Computed values

When the gas-phase dissociative ionization e⁻ + PbMe2 → PbMe + CH3⁺ + 2 e⁻ is calculated with ωB97M-V//ωB97X-D3(BJ) (remark: not checked against measurements), the 0 K thermochemical threshold energy is 11.62 eV.
When a freestanding ZrO$_{2}$ membrane with (100) faces and 6 cation layers, derived from the polar oIII polymorph (Pca2_1) (polar axis c, with 1 × (O replaced by NH) on each face per 26 Å² cell) is calculated with HSE06 on r²SCAN+rVV10 geometries (remark: not checked against measurements; sensitive to the arrangement of H), the size of the vacuum-level shift from one face to the other is 0.00 eV and the shift in bulk-based ionization potential from the bare-slab value (averaged over both surfaces) is -1.02 eV.
We ran DFT-r2SCAN on F trapped at a vacancy of Al in IrAl in Pm-3m (F next to 8 Ir and 6 Al) (remark: the real crystal is probably full of vacancies, unlike this ideal one; rough, from a coarse k-mesh) and found that its Ω$_{rel}$ is -2.2 Å^3.
We ran DFT-r2SCAN on a Zn atom (bonded to 4 O; to 5 O without the defect; 3.46 Å from the defect) at interstitial H (charge -1; as H on metal; nearest metals Ga at 1.6 Å, Zn at 1.7 Å, In at 2.9 Å, Zn at 3.0 Å and Zn at 3.5 Å) in InGaZnO$_{4}$ in the amorphous phase (remark: such values missed their lab check; a learned potential made the glass; usually not the lowest form at this charge; includes a lasting rearrangement of the glass) and found that its ⁶⁷Zn C_Q is 25.4 MHz and its quadrupole asymmetry parameter η is 0.67.
We ran HSE06 ΔSCF on r²SCAN geometries on an In atom (with a share of the trapped electrons; neighbours O at 2.11, 2.23, 2.24, 2.32 and 2.32 Å; nearest metal In at 2.86 Å; 3.62 Å from the defect) at an O vacancy holding one H (charge -1; as H on metal; the missing O was bonded to 1 In and 2 Zn; nearest metals Zn at 1.9 Å, Zn at 2.3 Å, Zn at 2.9 Å, In at 2.9 Å and Zn at 3.3 Å) in In-Ga-Zn oxide (amorphous, 1:1:2 metal atomic ratio) (remark: not checked against measurements; a learned potential made the glass; it may ionize in a larger cell; metals trap two of the electrons, and in HSE06 such forms are almost never as stable as charge +1; includes a lasting rearrangement of the glass; without the cell's charged background, about 0.2 eV higher per unit of positive charge) and found that its ΔBE(In 3d) relative to the In mean in the defect-free film is -0.60 eV.
We ran DFT-r2SCAN on hcp Ru asymmetric 64° GB (8 $\bar{9}$ 1 12)/(3 2 $\bar{5}$ $\bar{1}$8) with interstitial C (site ranked 101 of 106 from the most stable by a learned potential, 0.8 solute atoms per nm²) (remark: not checked against measurements) and found that its E$_{seg}$ relative to the most stable site in bulk Ru (negative if bound) is 0.72 eV.
When the aqueous conversion of [HfF5(H2O)2]⁻ (pentagonal bipyramidal, singlet) to [HfF5(H2O)]⁻ (octahedral, singlet) (balanced by liquid water) is calculated with LC-ωPBE-D3(BJ)/SMD//B3LYP-D4 with no outer waters (remark: not checked against measurements), the ΔG°(25 °C) is -26.2 kJ/mol.
When the transfer of one chlorine atom from adsorbed Mo(NH)(OH)Cl to the Mo/N-terminated β-Mo$_{2}$N(001) surface to leave adsorbed Mo(NH)(OH) is calculated with harmonic transition-state theory on optB88-vdW//rev-vdW-DF2 (remark: the same calculation in rev-vdW-DF2 missed its lab check on barriers), the log10 of the forward rate constant in s⁻¹ at 200 °C is 11.6, the log10 of the forward rate constant in s⁻¹ at 300 °C is 11.8, the log10 of the forward rate constant in s⁻¹ at 400 °C is 11.9 and the log10 of the backward rate constant in site⁻¹ s⁻¹ at 300 °C and unit coverages is 9.4.
We ran HSE06 on r²SCAN geometries on an In atom (neighbours O at 2.09, 2.13, 2.16, 2.19 and 2.24 Å; nearest metal Zn at 2.97 Å; 3.26 Å from the defect) at interstitial H (charge 0; as H on metal; nearest metals Zn at 1.6 Å, Zn at 1.8 Å, In at 2.7 Å, Zn at 2.9 Å and Zn at 2.9 Å) in a-InZnO (In:Zn = 1:5) (remark: a learned potential made the glass; the structure isn't a minimum in HSE06; this form is never the stable one in HSE06) and found that its s contribution to the local spin moment in the PAW sphere is -0.002 electrons, its p-electron spin moment of the atom within its PAW sphere is -0.002 electrons and its local d spin magnetization in the PAW sphere is 0.000 electrons.
We ran r²SCAN+rVV10//rev-vdW-DF2 on the reaction HCHO* → HCO* + H* on Ni/Si-terminated NiSi(010) (axes b < a < c) (remark: not checked against measurements) and found that its energy change of the surface reaction, each species adsorbed on its own is 0.24 eV.
When the aqueous cleavage of the Si-C bond of Si(OH)3-CH2SiH3 (a cluster model of SiC or SiCO) by F⁻ with NH4⁺ (3 further explicit waters, etchant at 1 mol/L, its parts already together, associative path) is calculated with LC-ωPBE-D3(BJ)/SMD//B3LYP-D4 (remark: this method missed its lab check), the overall free-energy barrier ΔG‡ (25 °C, largest climb from the reactants or any earlier minimum) is 154.4 kJ/mol and the base-10 logarithm of the per-bond Eyring rate in s⁻¹ at 25 °C and a pre-associated etchant concentration of 1 mol L⁻¹ is -14.3.
When bond cleavage in gaseous MoOBr$_{3}$⁻ yielding MoBr$_{3}$⁻ and a neutral O atom is calculated with ωB97M-V//ωB97X-D3(BJ) (remark: not checked against measurements; unsure, as CCSD(T) disagrees), the energy of dissociation at 0 K is 6.44 eV.
We ran harmonic transition-state theory on rev-vdW-DF2 on the reaction CFC(O)O* → CC(O)O* + F* on Ir(111) (remark: this method missed its lab check on barriers) and found that its log10 of the forward rate constant in s⁻¹ at 200 °C is 7.4, its log10 of the forward rate constant in s⁻¹ at 300 °C is 8.4, its log10 of the forward rate constant in s⁻¹ at 400 °C is 9.1 and its log10 of the backward rate constant in site⁻¹ s⁻¹ at 300 °C and unit coverages is 7.4.
When the aqueous cleavage of the Si-Si bond of SiH-Si across the dimer of a nine-atom cage cut from Si(100) and capped with H (a cluster model of silicon) by water (3 further explicit waters, in pure water, direct path with no adduct) is calculated with LC-ωPBE-D3(BJ)/SMD//B3LYP-D4 (remark: this method missed its lab check), the Gibbs free energy of association of the separated reactants into the reactant complex at 25 °C is 20.0 kJ/mol, the Gibbs free energy of TS1 (Si–O formation, Si–Si cleavage and H transfer) relative to the separated reactants at 25 °C is 105.9 kJ/mol, the Gibbs free energy of the intermediate (bond cleaved, new group on the central atom) relative to the separated reactants at 25 °C is 104.0 kJ/mol, the Gibbs free energy of TS2 (2 H transfers) relative to the separated reactants at 25 °C is 101.1 kJ/mol and the Gibbs free energy of the product complex relative to the separated reactants at 25 °C is -24.9 kJ/mol.
We ran a mean-field microkinetic model on RPBE//rev-vdW-DF2 (worse than guessing on published processes) on a thermal ALD recipe for Al$_{3}$Ta that doses Ta(CH$_{3}$)$_{3}$Cl$_{2}$, Al(N(CH$_{3}$)$_{2}$)3 and H$_{2}$ in that order onto the Al-terminated Al$_{3}$Ta(110) substrate (doses: 10 Pa for 2 s then 100 Pa for 10 s then 100 Pa for 10 s, with 5 s purges) (remark: this model missed its lab check; growth from the precursor alone may be false; the model has no sink for the precursor's carbon, so any that stays limits growth; saturation is unsure, as dense layers rebuild the surface; no growth of Al3Ta; that may be false, as this functional puts deposition too far uphill; the co-reactant alone keeps depositing its own metal; not yet steady) and found that its net Al growth per cycle at 300 °C is 0.49 atoms/nm² and its net Ta growth per cycle at 300 °C is 0.00 atoms/nm².
When HfO$_{2}$ (polar orthorhombic, No. 29) doped with La and Ta on 3.12% and 3.12% of the cation sites respectively (stress-free, one quasi-random Hf30LaTaO64 cell, uniform polarization reversal with the polar and spacer layers swapping roles) is calculated with r²SCAN+rVV10, the mean anion shift relative to the cation sublattice is 0.571 Å and the mean effective charge of an anion over its switching displacement is -1.95 e.